Calculated properties

| formula | case | method | remark | result |
|---|---|---|---|---|
| bare TiN(100) | (cyclopentadienyl)tris(dimethylamido)hafnium adsorbed, 1.16 nm² cell | RPBE//r2SCAN+rVV10 | not checked against measurements; crowded by its periodic images | molecular adsorption energy (negative if bound) 1.68 eV |
| polar Pca2₁ Hf0.5Zr0.5O2 containing Lu on 6.25% of cation sites together with compensating O-site vacancies on 1.56% of O sites | zero stress, single Hf15Zr15Lu2O63 SQS, single domain, axis 1 ∥ long axis, axis 3 ∥ P (fluorite reference) | DFT-LDA | not checked against measurements | elastic constant C11 398 GPa; elastic constant C22 393 GPa; elastic constant C33 385 GPa; elastic constant C23 136 GPa; elastic constant C13 134 GPa; elastic constant C12 167 GPa |
| (2×1)-reconstructed Si(100) surface with each dimer atom capped by one H | C atom (in C2H2; bonded to H and C, and to Si of the surface; one of 2 alike) of reacted C2H2 (inserted into a surface Si-Si bond), adsorbed at a surface density of 0.85 × 10¹⁴ per cm² | r2SCAN+rVV10 | other products may be lower | bond length C-H 1.09 Å; bond length C-C 1.34 Å; bond length C-Si (to the surface) 1.87 Å; height above the adsorbate-free surface's top heavy atom 1.5 Å |
| bare ruthenium (0001) substrate | band of the C-H stretch of CH3 bonded to Ru and Si (the highest in wavenumber of 3 such; 2 modes per cell) at the reacting site before the step Cl* + SiMe3* → SiMe3Cl (earlier: SiMe3Cl dissociates at its bond to Cl), 1.0 nm² supercell | DFT (PBEsol) | - | mean length of the stretching bonds 1.103 Å |